Simulation summary

r2SCAN+rVV10 run on BeLiSb (No. 216) finished: formation energy = -0.34 eV/atom